| Crystal | Symmetry | Theory | Formation enthalpy [eV per atom] |
|---|---|---|---|
| intermetallic Nb2Zn | I4/mmm | r2SCAN | 0.0 |